Computed values

According to r²SCAN+rVV10, the reaction Zr* + 4 F* + 3 CH4(g) → ZrF(CH3)3(g) + 3 HF(g) at the added Zr atom (originally bonded to 6 F) on (100) surface of β-ZrF4 with one ZrF4 unit added (1.54 nm² supercell) (remark: this method missed its lab check on which materials etch) has an overall reaction energy per atom removed of 9.47 eV.
At the RPBE//r²SCAN+rVV10 level, the reaction Al* + 3 F* + 3 HCOOH(g) → Al vacancy + Al(HCOO)3(g) + 3 HF(g) at a top Al atom (originally bonded to 3 O and 3 F) on fluorinated α-Al2O3(0001), with 15.3 F per nm² (1.37 nm² cell) (remark: r2SCAN+rVV10 missed its lab check on which materials etch) shows an overall reaction energy per atom removed of 2.83 eV.
At the rev-vdW-DF2//r²SCAN+rVV10 level, the reaction Al* + 3 F* + 3 C2H6(g) → Al vacancy + Al(C2H5)3(g) + 3 HF(g) at a top Al atom (originally bonded to 5 F) on α-AlF3(01-12) at the pentacoordinated surface site (1.92 nm² supercell) (remark: r2SCAN+rVV10 missed its lab check on which materials etch) shows an overall reaction energy per atom removed of 10.75 eV.
At the rev-vdW-DF2//r²SCAN+rVV10 level, the reaction Li* + F* + C2H6(g) → Li vacancy + Li(C2H5)(g) + HF(g) at a top Li atom (originally bonded to 5 F) on LiF(100) (1.18 nm² cell) (remark: r2SCAN+rVV10 missed its lab check on which materials etch) shows an overall reaction energy per atom removed of 6.59 eV.